Simulation summary

Rh2Al5 (space group P63/mmc) | SevenNet-l3i5 (machine-learned potential) | formation energy: -0.75 eV per atom
Y4AlSe2 (space group Cmcm, #63) | r2SCAN | formation energy: -1.31 eV per atom
NbFeS5 (space group P21/m) | r2SCAN+rVV10 (remark: doubtful) | formation energy: -0.79 eV per atom
NbNi4Ag (space group F-43m, #216) | r2SCAN | formation energy: -0.12 eV per atom
TaWS3Se (space group Pm, #6) | rVV10 | formation energy: -0.92 eV per atom
CsRbTe3 (space group Cmc21, #36) | MS2 | formation energy: -0.82 eV per atom
Ag2Cu5 (space group I4/mmm, #139) | PBEsol | formation energy: 0.05 eV per atom
Sc3SiSe2 (space group C2/c, #15) | PBEsol | formation energy: -1.43 eV per atom
zirconium(IV) oxide (ZrO2) (space group Pbcn, #60) | SevenNet-l3i5 (machine-learned potential) | formation energy: -3.31 eV per atom; vs expt.: ZrO2 (phase not stated): formation enthalpy -1080 kJ/mol, or -3.73 eV/atom (298 K)
U2Ni2Sn (space group P4/mbm, #127) | r2SCAN | formation energy: -0.22 eV per atom
Zr4Ta2NiGe2 (space group Amm2) | PET-OMat-S (machine-learned potential) | formation energy: -0.41 eV per atom
La2Os4Ga3CuC2 (space group I4mm, #107) | r2SCAN+SOC (remark: doubtful: it includes the strain energy of another functional's geometry) | formation energy: -0.31 eV per atom
Ni3InBi (space group P-6m2, #187) | r2SCAN | formation energy: 0.09 eV per atom
CrRh2Co (space group I4/mmm, #139) | HSE06 (remark: doubtful: it includes the strain energy of another functional's geometry) | formation energy: -0.14 eV per atom
Zr4Co3NiSi4 (space group Pm, #6) | PET-OMat-S (machine-learned potential) | formation energy: -0.87 eV per atom
SnPtO4 (space group I41md, #109) | PBEsol | formation energy: -1.13 eV per atom